Calculated properties

Gallium at an interstitial site (Gaᵢ) in tetragonal MgHg₂CdS₄ (space group I4̄2m, #121) was studied in the study of a defect (r²SCAN+rVV10, against HSE06's band edges), where its defect's formation energy in mid-gap, under the growth that favours it equals 0.85 eV and its interstitial's formation energy in mid-gap, from its element equals -0.59 eV. Silicon-site chromium (Cr_Si) in CdI2-type SiS₂ (space group P3̄m1, #164) was studied in the study of a defect (r²SCAN+rVV10, against HSE06's band edges), where its defect's formation energy in mid-gap, under the growth that favours it equals 0.18 eV. Within the study of a defect (r²SCAN, against HSE06's band edges), interstitial N in chalcopyrite CdGeAs2 (space group I-42d) is found to have a defect's formation energy in mid-gap, under the growth that favours it of 3.34 eV and an interstitial's formation energy in mid-gap, from its element of 2.31 eV. Sodium at an interstitial site (Naᵢ) in monoclinic Pb₃TiO₅ (space group P2₁, #4) was studied in the study of a defect (r²SCAN, against HSE06's band edges, with one trapped carrier's self-interaction removed), where its defect's formation energy in mid-gap, under the growth that favours it equals 1.24 eV and its interstitial's formation energy in mid-gap, from its element equals -0.41 eV. Indium-site silver (Ag_In) in orthorhombic SrIn₂O₄ (space group Pnma, #62) was studied in the study of a defect (r²SCAN, against HSE06's band edges), where its defect's formation energy in mid-gap, under the growth that favours it equals 1.73 eV. Within the study of a defect (r²SCAN, against HSE06's band edges, with one trapped carrier's self-interaction removed), germanium-site antimony (Sb_Ge) in trigonal GaGeO₃ (space group P3̄1m, #162) is found to have a defect's formation energy in mid-gap, under the growth that favours it of 1.49 eV. Within the study of a defect (r²SCAN, against HSE06's band edges), Sn on Lu's site in fergusonite LuNbO4 (space group C2/c) is found to have a defect's formation energy in mid-gap, under the growth that favours it of 0.25 eV. Within the study of a defect (r²SCAN, against HSE06's band edges), gallium-site manganese (Mn_Ga) in monoclinic Ag₂Ga₂SeS₃ (space group C2, #5) is found to have a defect's formation energy in mid-gap, under the growth that favours it of 0.22 eV and a defect's formation energy in mid-gap on its cheapest site, under the growth that favours it of 0.22 eV.